MnO (space group Pbca)
functional: HSE06
net magnetic moment: 0.00 μB per atom

NaIrO3 (space group Cmcm)
functional: r2SCAN+rVV10
remark: the magnetic order is undecided
net magnetic moment: 0.03 μB per atom

K2GeSi (space group C2/c, no. 15)
functional: r2SCAN
net magnetic moment: 0.00 μB per atom

erbium palladium silicide ErPdSi (space group Pnma, no. 62)
functional: PBE
remark: 4f moments left out
net magnetic moment: 0.00 μB per atom